First-principles data

Q: What does r²SCAN+rVV10 give for La2Y2O in P4/mmm, #123?
A: The E_f is -1.26 eV/atom.

Task: estimate the r2SCAN result for YNiGa4 in Cmcm.
Answer: E_f -0.56 eV/atom

Task: estimate the r2SCAN result for Cu3SnBr2F6 in C2/m.
Answer: E_f -1.65 eV/atom

Q: What does r2SCAN give for RhZn15 in P-6m2, #187?
A: The E_f is -0.11 eV/atom.